DFT results

| formula | case | theory | remark | shortest pseudocubic lattice parameter [angstrom] | intermediate pseudocubic lattice parameter [angstrom] | largest of the three pseudocubic cell lengths [angstrom] |
|---|---|---|---|---|---|---|
| Pca2₁ HfO2 with 6.25% Y on cation sites, compensated by vacancies on 1.56% of O sites | ε_xx = ε_yy = +1% referred to the polar phase's (001) plane, this phase's own lowest-energy orientation, one SQS realization, Hf30Y2O63 | DFT-r2SCAN | not checked against measurements | 5.026 | 5.096 | 5.313 |